DFT results

According to r²SCAN with HSE06 band edges, Zn on Se's site in ZnBe2Se3 (space group Cc) (site 4a at 0.1 0.42 0.37, in the growth that favours it most) (remark: further charges may be stable) has a formation energy with Fermi level in mid gap of 3.54 eV. According to r2SCAN, Ag_i diffusion in β-silicon nitride (1+ charge state) (remark: this method missed its lab check) has a migration barrier (along [0 0 1]) of 0.07 eV.